{"compound": "Al5Sr2Zn3", "space_group": "No. 115", "method": "LAK", "calculated E_gap [eV]": 0.00}